Calculated properties

Crystal & System & Method & Remark & Adsorption energy (negative if bound) [eV] \\
\hline
BH$_3$ on the (101) face of low-cristobalite SiO$_2$ bearing 4.9 single silanol groups per nm² & undissociated, 0.61 molecules/nm² & rev-vdW-DF2//r2SCAN+rVV10 & the same calculation in r2SCAN+rVV10 missed its lab check; counts from the monomer, though the vapour can be largely dimers & -0.88 \\